DFT results

[PBEsol] single Mo adatom on Cu(111) with Bi in a quarter of its top layer (remark: not checked against measurements; the adatom is metastable, as it's lower once it enters or rearranges the surface; functionals disagree on its spin; the added element's arrangement is assumed): adatom migration barrier for hopping in the most favourable direction = 0.624 eV, barrier for replacement of a surface-layer atom by the adatom (exchange process) = 0.913 eV